Computed values

Compound	Symmetry	Case	Method	Remark	Result
gaseous SH(NEtMe)	-	name: (ethylmethylamido)hydridosulfur	ωB97M-V//ωB97X-D3(BJ)	-	sulfur 3p content of the orbital containing the added electron in the fragmented negative ion 93 %; RMS orbital radius r_rms of the additional electron in the fragmented negative ion 1.6 angstrom
hydroxylated α-Al2O3(0001) surface with 5.1 terminal and 5.1 bridging OH groups per nm²	-	band of the O-H stretch of OH bonded to Al (7 modes per cell), 1.4 nm² cell	rev-vdW-DF2	-	mean bond distance of the stretching bonds 0.967 angstrom
gas-phase oxidative addition of N2H4 to Co(CO)3 to form Co(NH2)2(CO)3	-	-	CCSD(T)//ωB97X-D3(BJ)	the same calculation in ωB97M-V missed its lab check on transition metals' reaction enthalpies; a large T1 diagnostic	ΔHr(T = 298 K) -104.3 kJ mol⁻¹
LiNbO3	R3c, rhombohedral	LiNbO3-type structure, in tension along [0001], other stresses relaxed	r2SCAN meta-GGA	on a k-mesh that may miss the band edges	calculated band-gap energy at 0% tensile elongation 4.00 eV; calculated band-gap energy at 1% tensile elongation 4.00 eV; calculated band-gap energy at 2.5% tensile elongation 3.99 eV; calculated band-gap energy at 5% tensile elongation 3.98 eV; calculated band-gap energy at 7.5% tensile elongation 4.00 eV; calculated band-gap energy at 10% tensile elongation 3.99 eV
Br-adsorbed Cu(100) (θ = 15.8 Br/nm², initially adsorbate-free surface)	-	removal of one surface atom as CuBr(g), 1.01 nm² cell	rev-vdW-DF2//r2SCAN+rVV10	not checked against measurements; a rebuilt layer, which a real surface needn't reach; an upper bound	lowest-energy removal cost among the sites examined, any ligands taken off the surface 2.39 eV
4H-SiC:Sn (P63mc, [Sn] = 3.0×10²¹ cm⁻³, 6.25% of Si sites)	-	periodic array of neutral dopants, site beside 4 C (hexagonal), at the undoped r2SCAN lattice, site symmetry 3m, no spin-orbit coupling	HSE06 on r2SCAN geometries	not checked against measurements; another form is close in energy, and other methods may prefer it	zone-folding-corrected conduction-band group velocity relative to the undoped band's, at the Fermi level that one electron per dopant would give 0.96; fraction of spectral weight remaining in the unfolded conduction band at the one-electron-per-dopant filling level 95 %; Sn contribution to the conduction band at the energy reached by filling it with one electron per dopant 3.5 %; contribution of the replaced host atom to the conduction band before doping, at the Fermi level for one electron per dopant 4.5 %
a bilayer of α-In2Se3 (fourfold side up) on α-In2Se3 (fourfold side down) midway between AbBcA BaCcB and AbBcA CbAaC stacking	-	at +1% biaxial strain, sites lettered from the bottom, anions in capitals	optB86b-vdW	not checked against measurements; sensitive to the choice of valence shells	stacking energy with respect to AbBcA BaCcB 25.78 meV per unit cell; vdW gap d_vdW (atomic plane to atomic plane) 3.041 angstrom
Ru(10-11) surface with a 2,4-pentanedionate adlayer	-	1.59 nm² cell, acac: acetylacetonate	rev-vdW-DF2	not checked against measurements	adlayer formation energy per adsorbate at 0.6 nm⁻², from CH4(g), H2O(g) and H2(g) 2.91 eV; adlayer formation energy per adsorbate at 1.3 nm⁻², from CH4(g), H2O(g) and H2(g) 2.93 eV; adlayer formation energy per adsorbate at 1.9 nm⁻², from CH4(g), H2O(g) and H2(g) 2.94 eV; adlayer formation energy per adsorbate at 2.5 nm⁻², from CH4(g), H2O(g) and H2(g) 3.28 eV; adlayer formation energy per adsorbate at 3.2 nm⁻², from CH4(g), H2O(g) and H2(g) 3.58 eV; adlayer formation energy per adsorbate at 3.8 nm⁻², from CH4(g), H2O(g) and H2(g) 4.00 eV
2H-WSe2 (P63/mmc) with Ta on 12.5% of the W sites (2.0×10²¹ cm⁻³)	-	bulk layered crystal, periodic array of neutral dopants, at the undoped r2SCAN+rVV10 lattice, no spin-orbit coupling	r2SCAN on r2SCAN+rVV10 geometries	not checked against measurements; the sampled k-points may miss some valleys	depth of the Fermi level below the VBM (pristine host, same hole density, compensating jellium) 0.461 eV
the reaction SiHCl2* → SiCl2* + H* on W(110)	-	-	harmonic transition-state theory on rev-vdW-DF2	this method missed its lab check on barriers; further bonds break past the saddle	log10(k1/s⁻¹), forward step, T = 200 °C 12.7; log10(k1/s⁻¹), forward step, T = 300 °C 12.8; log10(k1/s⁻¹), forward step, T = 400 °C 13.0; log10 of the reverse reaction rate per site in s⁻¹ at unit coverages and 300 °C 10.9
isolated neutral Y–In atom pair	-	lowest electronic state found, head-on collision, by centre-of-mass energy	scalar-relativistic r2SCAN	not checked against measurements	minimum approach distance at an energy of 1 eV 2.243 angstrom; minimum approach distance at an energy of 3 eV 2.081 angstrom; minimum approach distance at an energy of 10 eV 1.809 angstrom; minimum approach distance at an energy of 30 eV 1.519 angstrom; minimum approach distance at an energy of 100 eV 1.198 angstrom; minimum approach distance at an energy of 300 eV 0.934 angstrom
oxygen interstitial at the coincident-site interface joining the tetragonal polymorph of MoSi2(110) to the N-terminated TiN(111) face	-	one solute atom per 0.71 nm², matched at 4:9 surface cells, rotated by 0.1°, TiN strained by 0.9% and 0.6%	r2SCAN meta-GGA	not checked against measurements; an idealized interface, with no sites tried inside the TiN; the fracture surfaces are metastable	interstitial-solute segregation energy to the TiN fracture surface from bulk MoSi2 (negative for favorable segregation) -1.89 eV
α-cristobalite SiO2(101) with 4.9 single Si-OH groups per nm²	-	reaction O-Hf(NEt2)3* + H2S → O-Hf(NEt2)2(SH)* + HNEt2 (co-reactant's ligand exchange; following O-H* + Hf(NEt2)4 → O-Hf(NEt2)3* + HNEt2; the grafted Hf is bonded to one O and one OH of the surface), 1.63 nm² cell	transition-state theory on r2SCAN+rVV10	this method missed its lab check on barriers; a higher saddle may lie on the way; a lower path may exist	log k (base 10, s⁻¹) referenced to the adsorbed state, T = 300 °C 6.2; log k (base 10, s⁻¹) referenced to the adsorbed state, T = 400 °C 7.2
3C-SiC	-	Gd_C, charge +3, Gd relaxed off the site, no free-carrier scattering, 1e20 defects/cm³	r2SCAN + T-matrix and Boltzmann transport	this method missed its lab check on dopants that give free carriers; may not be converged in the phonon mesh	lattice thermal conductivity at 300 K with defect scattering from the mass difference only 177 W m-1 K-1
Co	Fm-3m, cubic	V_Co	RPBE	this method missed its lab check	relaxation volume ΔV_rel -3.4 Å3; formation energy sensitivity to equibiaxial tensile strain in the (111) plane, ∂E_form/∂ε 58 meV/%; ∂E_form/∂ε for [100] uniaxial loading with free lateral relaxation, tensile strain positive 11 meV/%
tetragonal PbTiO3	-	C_Ti, with the pure elements as reservoirs	rev-vdW-DF2 with HSE06 band edges	not checked against measurements	formation energy with the Fermi level at midgap 6.60 eV; lowest-formation-energy charge state at midgap 0.00 e
isolated neutral Ni–Ag atom pair	-	lowest electronic state found, relative to the separate atoms	scalar-relativistic LDA	not checked against measurements	V(r = 2.2 Å) -2.424 eV
the aqueous equilibrium [Ga(C2H7NO)(H2O)4]³⁺ + C2H7NO ⇌ [Ga(C2H7NO)(C2H8NO)(OH)(H2O)2]³⁺ + H2O	-	ligand, in any protonation state: ethanolamine	LC-ωPBE-D3(BJ)/SMD//B3LYP-D4 with no outer waters	the same calculation in ωB97M-V/SMD missed its lab check; the method's mean absolute error on like measurements is 8.8 log units	log stability constant (log₁₀ K) at 25 °C 10.2
gas-phase reaction Ta((CH3)3CN)(N(CH3)2)3 → TaH((CH3)3CN)(N(CH3)2)2 + CH3NCH2	-	-	r2SCAN+rVV10//PBE0-D3(BJ)	the same calculation in ωB97M-V missed its lab check on main-group barriers; the saddle lies below the separated products	ΔH‡ at 298 K for one step 180.8 kJ mol⁻¹
gas-phase dissociative electron attachment e⁻ + Hdmap → CH3CH(CH2)OH + NMe2⁻	-	parent molecule: 1-dimethylamino-2-propanol	r2SCAN-D4//ωB97X-D3(BJ)	not checked against measurements	thermochemical threshold at 0 K 2.63 eV
elementary step TiI2* + H* → TiI* + HI* on N/Ti-terminated TiN(100)	-	-	harmonic transition-state theory on optB88-vdW//rev-vdW-DF2	the same calculation in rev-vdW-DF2 missed its lab check on barriers; the saddle is mainly another motion than the bond's breaking	log10 of the forward rate coefficient in s⁻¹ per surface site at 200 °C, for unit coverages of the reactants -12.7; log10 of the forward rate coefficient in s⁻¹ per surface site at 300 °C, for unit coverages of the reactants -8.1; log10 of the forward rate coefficient in s⁻¹ per surface site at 400 °C, for unit coverages of the reactants -4.9; log10 of the reverse reaction rate per site in s⁻¹ at unit coverages and 300 °C 12.8
wurtzite CoO(0001) with 5.7 bridging OH per nm² (a model of native cobalt oxide)	-	reaction [C5H7O2]* + Ru(tmm)(CO)3 → [C5H7O2]Ru(tmm)(CO)2* + CO (Ru(tmm)(CO)3 = tricarbonyl(trimethylenemethane)ruthenium) at a full inhibitor layer of acetylacetone (enol) (bound by Hacac + OH* → C5H7O2* + H2O; 2.8 per nm²), 1.40 nm² cell	r2SCAN+rVV10	not checked against measurements; from a constrained structure, not a true saddle; other bonds change too	TS energy relative to separated reactants 4.00 eV; activation barrier relative to the adsorbed state 4.60 eV
MgO	Fm-3m	interstitial As, charge +3, no free-carrier scattering, 1e20 defects/cm³	PBEsol (partly with r2SCAN force constants) + T-matrix and Boltzmann transport	the same calculation in r2SCAN missed its lab check on dopants that give free carriers; the defect's scattering is probably a little low	lattice thermal conductivity at 300 K with defect scattering from force-constant changes only (defect mass neglected) 30.3 W m-1 K-1
Ge(100)-(2×1), OH + H on every dimer, non-alternating (all OH on the same side of the dimer row)	-	reaction O-H* + Ti(OiPr)4 → O-Ti(OiPr)3* + iPrOH (first ligand exchange), 1.28 nm² cell	RPBE//r2SCAN+rVV10	r2SCAN+rVV10 missed its lab check on barriers	overall activation energy, largest rise from any state to a later one, with desorption included 1.02 eV
non-crystalline Si3N4 with 4.3 surface NH2 and 4.3 surface NH per square nanometer	-	reaction [C2H3O2]* + Hf(OtBu)4 → OtBu* + [C2H3O2]Hf(OtBu)3 (Hf(OtBu)4 = tetrakis(tert-butoxo)hafnium) at a full inhibitor layer of acetic acid (bound by AcOH + NH2* → C2H3O2* + NH3; 4.3 per nm²), less one molecule per cell,, 1.16 nm² cell	HSE06-D3(BJ)//r2SCAN+rVV10	not checked against measurements; its edge-sharing tetrahedra may be unusually reactive; one patch of a glass that a learned potential made; the slab has a lower form	final-state energy with products adsorbed, relative to reactants at infinite separation -0.86 eV; overall reaction energy, separated reactants to separated products -0.41 eV
a-HfO2 with a surface OH coverage of 6.7 per nm²	-	methoxo(methyl)bis(methylcyclopentadienyl)hafnium adsorbed on a full inhibitor layer of acetic acid (bound by AcOH + OH* → C2H3O2* + H2O; 6.7 per nm²), 1.19 nm² cell, gas at 10 Pa	transition-state theory on rev-vdW-DF2//r2SCAN+rVV10	not checked against measurements; one patch of a glass that a learned potential made; with estimated vibrations	base-10 logarithm of the equilibrium fractional coverage of the intact adsorbate at 250 °C, without reactions -8.2
a-InGaZnO4 (low density, 5.53 g/cc)	-	Ga atom (bonded to 4 O at 1.83 to 1.88 Å), defect-free, quenched sample 8	r2SCAN meta-GGA	such values missed their lab check; a learned potential made the glass	C_Q(⁷¹Ga) -10.6 MHz; ηQ 0.64
Cl atom elimination from TiF3Cl upon gas-phase electron capture to leave the TiF3⁻ anion	-	-	PBE0-D3(BJ)//ωB97X-D3(BJ)	not checked against measurements	thermochemical threshold at 0 K 3.12 eV
acac adsorbed on Rh(211)	-	acac: acetylacetonate	rev-vdW-DF2	-	nearest surface Rh distance from adsorbate O 2.02 angstrom; nearest surface Rh distance from adsorbate C 2.15 angstrom; largest C-C bond length inside the adsorbate 1.51 angstrom; longest C-O bond length in the adsorbate 1.33 angstrom
V_O in amorphous In-Ga-Zn-O (In:Ga:Zn = 5:1:6 at. ratio)	-	162-atom sample no. 6, Fermi level at the conduction band minimum, against ½O2	HSE06 hybrid DFT	a learned potential made the glass; not checked against measurements	E_f + Em (lowest formation energy, long-range migration barrier), q = +2 2.99 eV
wurtzite AlN alloyed with Ca and Ta at 16.7% and 8.33% of the cation sites, respectively	-	stress-free, one quasi-random Al36Ca8Ta4N48 cell, uniform polarization reversal through the layered hexagonal structure	HSE06 on r2SCAN+rVV10 geometries	-	calculated band gap (at the transition state) 1.97 eV
exchange reaction Pt(CH2CHCH2)2(g) + Zn(C2H5)2(g) → Pt(CH2CHCH2)(C2H5)(g) + Zn(CH2CHCH2)(C2H5)(g)	-	-	ωB97X-D3(BJ)	-	reacting Pt-C bond length in reactant 1 2.11 angstrom; Mayer bond order of the reacting Pt-C bond in the first reactant 1.77; Hirshfeld stockholder charge of the first reactant's platinum atom 0.27 e; length of the zinc–carbon bond that reacts in the second reactant 1.96 angstrom; Mayer bond order of the reacting Zn-C bond in the second reactant 0.97; Hirshfeld charge of the zinc atom in the second reactant 0.48 e